Simulation summary

With HSE06 hybrid DFT, we obtain for carbon substituting for oxygen (CO) in rock salt magnesium monoxide (ground-state structure at each charge state q) (remark: the supercell may bias an open shell's anisotropy; not checked against measurements) a minimum principal component of the elastic dipole tensor for q = 0 (positive = expansive) of 4.7 eV, a middle principal value of the elastic dipole tensor P_ij at q = 0 (positive = expands the crystal) of 4.7 eV and a maximum eigenvalue of the elastic dipole tensor P_ij for q = 0 (positive = expansive) of 11.9 eV.